DFT results

According to r²SCAN, the Σ9 (114)[1-10] symmetric tilt grain boundary in bcc W (pulled along its normal at 0 K with the lateral lattice held, 34-site bicrystal 4.5 Å across at its narrowest with boundaries 13 Å apart, 450 eV cutoff, strain counted from the clean bicrystal's length, tension positive) (remark: not fully relaxed) has a normal stress under 14.25% tensile strain of 20.6 GPa and a normal stress under 15% tensile strain of 21.8 GPa.